Simulation summary

Q: What does DFT-HSE06 give for Zr at the Al position next to a H interstitial defect in AlN (charge +1, spin 1/2, about Cs symmetry, nucleus: Al with 4 N at 1.88 to 1.90 Å, 3.63 Å from the atom with the most spin) (remark: this charge is never the stable one; the isotropic part lacks core polarization)?
A: The principal ²⁷Al hyperfine value (smallest in size) is 7.21 MHz, the principal ²⁷Al hyperfine value (middle in size) is 7.57 MHz and the principal ²⁷Al hyperfine value (largest in size) is 9.90 MHz.

Task: estimate the DFT-HSE06 result for La at the Al position next to Y at the Al position in alpha-Al2O3 (charge +2, spin 1, about C1 symmetry, nucleus: Al with 5 O at 1.78 to 2.01 Å, 2.28 Å from the atom with the most spin) (remark: the isotropic part lacks core polarization).
Answer: principal ²⁷Al hyperfine value (smallest in size) -8.63 MHz, principal ²⁷Al hyperfine value (middle in size) -8.92 MHz and principal ²⁷Al hyperfine value (largest in size) -9.35 MHz